Calculated properties

bare Al(111), surface Al atom (bonded to 9 Al; level with the surface's top heavy atom; one of 16 alike) by r2SCAN+rVV10 => shortest Al–Al bond 2.82 Å, upper end of the Al–Al bond-length range 2.83 Å